crystal & space group & case & method & result \\
\hline
Hf3MoC4 & P-1 & N substituting for C (next to 5 Hf and 1 Mo), 1 in 16 & HSE06 & density of states within about 0.4 eV of the Fermi energy 0.253 states/eV per atom \\
monoclinic AlICl$_{6}$ & P2$_{1}$ & - & HSE06+D3(BJ) & calculated largest gap near E$_{F}$ 3.436 eV; calculated E$_{gap}$ (HOMO-LUMO) 3.436 eV \\